Simulation summary

amorphous InGaZnO<sub>4</sub> quenched at 270 K/ps, O atom (bonded to 2 In and 2 Ga at 1.83 to 2.26 Å), quenched sample no. 1, free of defects
functional: HSE06 on r²SCAN geometries
remark: such values missed their lab check; a learned potential made the glass; the sign means little, as η is near 1
¹⁷O quadrupolar coupling constant C_Q: 2.49 MHz